Simulation summary

At the DFT (r2SCAN) level, S substituting for Al at the Σ9 (221)[1-10] symmetric tilt grain boundary in CsCl-type NiAl (substituting on the most compressed Al site, one solute atom per 0.74 nm²) (remark: not checked against measurements) shows a segregation energy relative to a substitutional site in bulk NiAl (negative = favorable segregation) of -0.57 eV.